Computed values

| Compound | System | Theory | Remark | Bader charge of the Al atom [e] | Total Bader charge on the ligands [e] | Displacement of the Al atom away from the surface [Å] | Shortest surface bond of the Al atom [Å] | Number of unbroken bonds between the Al atom and the surface |
|---|---|---|---|---|---|---|---|---|
| amorphous Al₂O₃ (7.2 F nm⁻²) | top Al atom (originally bonded to 2 O and 2 F) carrying 1 Me2amd (the surface has 1 F fewer; Me2amd = N,N'-dimethylacetamidinate), surface area of 1.11 nm² per cell | r²SCAN+rVV10 | one patch of a glass that a learned potential made; the surface is metastable, as it has a lower form | 2.58 | -0.79 | 0.55 | 1.77 | 2 |
| amorphous AlF3 | top Al atom (originally bonded to 5 F) carrying 3 Me2amd (the surface has 3 F fewer; Me2amd = N,N'-dimethylacetamidinate), 1.39 nm² cell | r²SCAN+rVV10 | a state may be metastable; one site of one small amorphous model | 2.55 | -2.32 | 1.48 | 1.81 | 1 |